Computed values

formula & space group & system & functional & remark & static dielectric constant & measured \\
\hline
RbCdYBr5Cl & P1 & +2% uniaxial strain along [001] & r²SCAN & - & 7 & - \\
SrOF & C2/m & - & GGA-PBEsol & - & 8 & - \\
CsLiTeBr$_{6}$ & P312 & - & GGA-PBEsol & - & 9 & - \\
CsIF6 & R-3 & - & GGA-PBEsol & - & 8 & - \\
Ba$_{2}$H$_{3}$Br & P$\bar{3}$m1 & - & AM05 & - & 12 & - \\
zinc-blende magnesium selenide & F$\bar{4}$3m & - & GGA-PBEsol & - & 7 & - \\
RbC & P$\bar{6}$2m & on the lattice of CsC & GGA-PBEsol & - & 19 & - \\
MgHg$_{2}$S$_{3}$ & Cmc2$_{1}$ & - & GGA-PBEsol & doubtful & 14 & - \\
CaZrGeO$_{5}$ & C2/c & +1.6% biaxial strain in the (001) plane & GGA-PBEsol & - & 25 & - \\
strontium titanate (SrTiO$_{3}$) & R$\bar{3}$ & - & GGA-PBEsol & - & 17 & SrTiO3 (cubic, Pm-3m): static permittivity 300 \\
Mg$_{3}$Zn$_{2}$Te$_{5}$ & I$\bar{4}$m2 & +2.25% uniaxial strain along [001] & GGA-PBEsol & - & 9 & - \\
MgCdZn$_{2}$S$_{4}$ & I$\bar{4}$ & - & r²SCAN & - & 8 & - \\
SrGeSn$_{2}$O$_{6}$ & Imm2 & - & GGA-PBEsol & doubtful: this method may have relaxed the cell to another structure than the given one & 44 & - \\
GaAlS$_{3}$ & Cc & - & r²SCAN+D3(BJ)-ATM & - & 9 & - \\
wurtzite-stannite ZnAg$_{2}$SiS$_{4}$ & - & - & r²SCAN+D3(BJ) & - & 8 & - \\
K5H4Cl & Immm & on the lattice of Rb5H4Cl & r²SCAN & - & 15 & - \\
HfZrSiGeO$_{8}$ & I$\bar{4}$m2 & - & r²SCAN & - & 13 & - \\
NaGe$_{2}$H$_{3}$O$_{5}$ & P1 & - & GGA-PBEsol & - & 13 & - \\
Ba$_{2}$TiPbO$_{6}$ & Fm$\bar{3}$m & - & GGA-PBEsol & - & 50 & - \\
silver zinc phosphate (AgZnPO$_{4}$) & I$\bar{4}$ & -1.6% biaxial strain in the (001) plane & r²SCAN & - & 7 & - \\
AgZn$_{3}$InS$_{5}$ & P1 & - & r²SCAN & - & 9 & - \\
Rb$_{2}$HfBr$_{4}$I$_{2}$ & C2/m & -1.2% uniaxial strain along [010] & r²SCAN & - & 7 & - \\
LiSc$_{2}$TaO$_{6}$ & P2$_{1}$/c & - & r²SCAN & - & 70 & - \\
Cs$_{5}$F$_{4}$Cl & C2/m & - & r²SCAN+D3(BJ)-ATM & - & 9 & - \\